| formula | space group | system | functional | result | measured |
|---|---|---|---|---|---|
| Zr3Rh2PdAl3 | P-62m, #189 | - | r²SCAN | density of states within about 0.2 eV of the Fermi energy 0.442 states/eV per atom | - |
| rutile tin dioxide | - | Ca-for-Sn substitution (CaSn), substituted fraction x = 1/8 | MS-B86bl | theoretical largest energy gap near the Fermi level 1.484 eV; theoretical energy of the lowest unoccupied state relative to the highest occupied state 0.000 eV | SnO2 (P42/mnm): band gap 3.5 eV (n-type electrode) |
| AgCd2GaSe4(100) surface | I-42m, #121 | film thickness 12.0 Å | HSE | surface energy 0.5 J/m2 | - |
| Sc4RuCo(100) surface | I422, #97 | film thickness 9.4 Å | HSE | electron work function 2.5 eV | - |